First-principles data

With vdW-DF2, we obtain for CrNbS2Se2 in P2/m (+2.4% uniaxial strain along [010]) a net spin moment of 0.44 Bohr magnetons per atom.